Simulation summary

r2SCAN gives tetragonal NaFe2P2 (I4/mmm) a magnetic moment per atom of 0.00 Bohr magnetons per atom.